1. In$_{2}$Ga$_{3}$N$_{5}$ (space group I$\bar{4}$m2): DFT (PBEsol) volume per atom 13 Å3/atom
2. Lu2TeS (space group R3m), on the lattice of Sc2TeS: r2SCAN+D3(BJ)-ATM density of states within about 0.2 eV of the Fermi energy 0.116 states/eV per atom
3. BaSr$_{3}$Ag$_{4}$Se$_{6}$ (space group Cm): DFT (PBEsol) ΔH$_{f}$ -1.2 eV/atom
4. LiAgPb$_{2}$I$_{6}$ (space group R3), P = 4 GPa: r2SCAN meta-GGA volume per atom 33 Å3/atom
5. BaPbLu$_{4}$O$_{8}$ (space group Amm2), +3% biaxial strain parallel to (001), zero out-of-plane strain: DFT (PBEsol) strain energy E$_{s}$ 21.93 meV per atom, mean in-plane stress (negative in compression) 7.479 GPa
6. CaPtN (space group P42/mmc), +1.5% biaxial strain in the (110) plane: HSE06 hybrid DFT volume per atom 17 Å3/atom
7. CrIn$_{2}$SbO$_{8}$ (space group Cmmm): r2SCAN meta-GGA net spin moment 0.1 μ_B/atom
8. Sc$_{2}$In$_{2}$AlN$_{5}$ (space group R3m), cell parameters taken from Sc$_{2}$Ga$_{2}$AlN$_{5}$: DFT (PBEsol) (remark: without LO-TO splitting) highest-frequency Γ mode without LO–TO splitting 753 cm-1